| formula | symmetry | case | theory | remark | result |
|---|---|---|---|---|---|
| ScAl | Pm-3m | Cl diffusing interstitially, highest saddle point for 3D diffusion, Cl coordinated by 1 Al and 2 Sc, host Al displaced from lattice sites | r2SCAN meta-GGA | - | lower Cl vibrational frequency ħω normal to the jump path in a rigid host lattice 32 meV; upper local-mode energy ħω_⊥ of chlorine transverse to the path (frozen host) 45 meV |
| IrAl | Pm-3m | Cl bound to the Al vacancy, chlorine with 8 Ir and 6 Al in its coordination shell | r2SCAN meta-GGA | the real crystal is probably full of vacancies, unlike this ideal one | energy quantum of the softest of the three localised chlorine vibrations with the host held fixed 26 meV; second-lowest of the three local vibrational mode energies of Cl (host atoms fixed) 26 meV; energy of the highest of the three local vibrational modes of Cl in a frozen host lattice 26 meV |
| CoAl | Pm-3m | Cl trapped at a vacancy of Co, Cl next to 8 Al and 5 Co | r2SCAN meta-GGA | run without spin, though r2SCAN would give the crystal moments | energy quantum of the softest of the three localised chlorine vibrations with the host held fixed 21 meV; second-lowest of the three local vibrational mode energies of Cl (host atoms fixed) 23 meV; energy of the highest of the three local vibrational modes of Cl in a frozen host lattice 23 meV |